First-principles data

We ran PET-MAD-S 1.6 (machine-learned potential) on ordered Cs0.75K0.25AcCl4 (#166) and found that its E_form is -2.6 eV/atom.
We ran PET-OMAD-S (machine-learned potential) on HfRhPdSn (#216) and found that its E_form is -0.8 eV/atom.
When ZrAgZn2 (#225) is calculated with HSE (remark: doubtful: it includes the strain energy of another functional's geometry), the E_form is -0.2 eV/atom.
We ran r²SCAN on Ag3Au5Sn (#44) and found that its E_form is 0.0 eV/atom.
When Ta2Au (#140) is calculated with MACE-MPA-0 (machine-learned potential), the E_form is 0.1 eV/atom.
When CaY2O4 (#63) is calculated with GGA-PBEsol, the E_form is -3.4 eV/atom.
We ran r2SCAN+rVV10 on CrPt3 (#194) and found that its E_form is -0.3 eV/atom.
When ordered Ga0.8Al0.2As0.2Sb0.8 (#160) is calculated with r²SCAN, the E_form is -0.3 eV/atom.